| formula | case | method | remark | average inverse relaxation time for phonon-defect scattering at 2 THz [ns⁻¹] | average inverse relaxation time for phonon-defect scattering at 3 THz [ns⁻¹] | average inverse relaxation time for phonon-defect scattering at 4 THz [ns⁻¹] | average inverse relaxation time for phonon-defect scattering at 6 THz [ns⁻¹] | average inverse relaxation time for phonon-defect scattering at 8 THz [ns⁻¹] | average inverse relaxation time for phonon-defect scattering at 12 THz [ns⁻¹] |
|---|---|---|---|---|---|---|---|---|---|
| β-CSi | point defect Pd(Si), charge +2, defect conc. 1E20 cm-3, w/o free-carrier scattering | r²SCAN + T-matrix and Boltzmann transport | this method missed its lab check on dopants that give free carriers; the defect's scattering is probably a little low | 0.96 | 11 | 360 | 78 | 75 | 90 |